First-principles data

- monoclinic ZrO2 in P21/c, C on O's site next to C on O's site, charge -2, on the O site with 4 Zr at 2.15 to 2.27 Å and the O site with 3 Zr at 2.05 to 2.16 Å, atom: Zr with 5 O at 2.04 to 2.51 Å and 2 C at 2.13 to 2.19 Å, 2.1 Å from the defect: r2SCAN ΔSCF (remark: such values missed their lab check, which had only other elements; less sure, as charge may have moved towards the hole) core-level Zr 3d binding-energy shift (relative to the perfect crystal) -2.17 eV, final-state (screening) part of the Zr 3d shift (relative to the perfect crystal) -0.52 eV